{"compound": "Gd2PdCd", "space_group": "Fm-3m", "method": "PBE", "maximum local magnetic moment [Bohr magnetons]": 7.03, "spontaneous magnetization [T]": 0.00, "abs((N_↑ − N_↓)/(N_↑ + N_↓)) at EF [%]": 0.0, "E(lowest non-FM order) − E(FM) [meV per magnetic atom]": -20}